r2SCAN+rVV10 predicts that the reaction O-[C3H9Si]* + SiH2I2 → O-SiH2I* + [C3H9Si]I at a full inhibitor layer of (dimethylamino)trimethylsilane (bound by SiMe3(NMe2) + H* → SiC3H9* + C2H7N; 0.7 per nm²) on methylated amorphous SiO2 (a model of SiOCH), with 2.8 Si-CH3 and 1.4 OH per nm² (1.45 nm² cell) (remark: one patch of a glass that a learned potential made; the slab may have a lower form) has a reacting Si-I distance at the transition state (shorter of two) of 2.52 Å, a reacting Si-I distance at the transition state (longer of two) of 2.85 Å, a reacting Si-O distance at the transition state (shorter of two) of 1.91 Å and a reacting Si-O distance at the transition state (longer of two) of 2.23 Å.